Task: estimate the r²SCAN+rVV10 result for the removal of one surface atom as CuCl(g) on Cl/Cu(110) with 16.7 Cl atoms nm⁻² adsorbed on the originally clean surface (simulation cell with a 0.72 nm² cross-section parallel to the surface) (remark: not checked against measurements; a rebuilt layer, which a real surface needn't reach; an upper bound).
Answer: ΔE_removal at the most favorable site found, with any ligands drawn from the surface 3.18 eV

Task: estimate the HSE06//r²SCAN+rVV10 result for the removal of one surface atom as HfCl4(g) on hydroxylated monoclinic HfO₂(001) with 7.6×10¹⁴ bridging OH/cm², after adsorbing 7.6×10¹⁴ HCl/cm² (simulation cell with a 1.05 nm² cross-section parallel to the surface) (remark: not checked against measurements; an upper bound).
Answer: ΔE_removal at the most favorable site found, with any ligands drawn from the surface 2.47 eV

Task: estimate the r²SCAN+rVV10 result for the removal of one surface atom as AlCl3(g) on Cl/Al(111) with 14.5 Cl atoms nm⁻² adsorbed on the originally clean surface (simulation cell with a 0.83 nm² cross-section parallel to the surface) (remark: not checked against measurements; a rebuilt layer, which a real surface needn't reach; an upper bound).
Answer: ΔE_removal at the most favorable site found, with any ligands drawn from the surface 0.95 eV

Task: estimate the rev-vdW-DF2//r²SCAN+rVV10 result for the removal of one surface atom as SiCl4(g) on Cl-covered Si(100) at 13.5 Cl atoms/nm², starting from the clean p(2×2) buckled-dimer surface (simulation cell with a 1.18 nm² cross-section parallel to the surface) (remark: not checked against measurements; a rebuilt layer, which a real surface needn't reach; an upper bound).
Answer: ΔE_removal at the most favorable site found, with any ligands drawn from the surface 1.42 eV

Q: What does HSE06//r²SCAN+rVV10 give for the removal of one surface atom as H2O(g) on OH-terminated amorphous InGaZnO₄ (restructured, HF uptake of 0.9 molecules nm⁻²) (simulation cell with a 1.16 nm² cross-section parallel to the surface) (remark: not checked against measurements; an upper bound; one patch of a glass that a learned potential made)?
A: The ΔE_removal at the most favorable site found, with any ligands drawn from the surface is 1.58 eV.

Task: estimate the r²SCAN+rVV10 result for the removal of one surface atom as SiCl4(g) on OH-terminated a-SiO₂ (rearranged) after substitution of Cl for 4.1 OH per nm² (simulation cell with a 1.45 nm² cross-section parallel to the surface) (remark: not checked against measurements; a rebuilt layer, which a real surface needn't reach; an upper bound; one patch of a glass that a learned potential made).
Answer: ΔE_removal at the most favorable site found, with any ligands drawn from the surface 8.91 eV

Task: estimate the rev-vdW-DF2//r²SCAN+rVV10 result for the removal of one surface atom as SiH(g) on Si₀.₅Ge₀.₅(100) with 0.8 O atoms per nm² adsorbed onto its 2×1 phase of doubly H-occupied dimers (one H on each atom) (simulation cell with a 1.23 nm² cross-section parallel to the surface) (remark: not checked against measurements; a rebuilt layer, which a real surface needn't reach; an upper bound; one random arrangement of the alloy).
Answer: ΔE_removal at the most favorable site found, with any ligands drawn from the surface 5.18 eV